Calculations on the point defect In(Ge) (site 2 of 2) in 4H-germanium (12.5% In) with PBE0 (remark: doubtful) yield a net spin moment of the cell of 0.000 μB and a largest spin moment on one atom of 0.000 μB. With HSEsol, we obtain for YLu3O6 (R3) a theoretical band gap of 5.5 eV. Calculations on a (010)-oriented surface of TiMo (Cmmm) (9.2 Å film) with PBEsol yield a theoretical band gap of 0.0 eV. Calculations on InGa4Al3Sb6As2 (Pm) with PBEsol yield a volume of 28 Å³/atom. Calculations on Sn2SiGeO8 (Pm) with SevenNet-0 (machine-learned potential) yield an energy of formation of -1.8 eV/atom. With PBE, we obtain for the point defect Cd(Al) (next to 1 As and 3 P) in Al2PAs (Cm) (under -3.6% of biaxial strain in the (11-20) plane ({110} on the underlying cubic axes), 1 in 18) (remark: doubtful: it includes the strain energy of another functional's geometry) a substitution energy of 1.8 eV. With PBEsol, we obtain for the neutral point defect Pb(Se) (next to 4 Pb and 2 Sn) in SnPbSe2 (P4/mmm) (32-atom cell) a mean outward shift of the defect site's first shell of neighbours of 0.075 Å and a largest shift of a host atom of 0.076 Å. Calculations on a (100) film of TaTiSi2 (about 10 Å thick (on the ordered crystal's own axes), with W for the outermost Ti) with PBE+rVV10L yield a work function of 4.4 eV.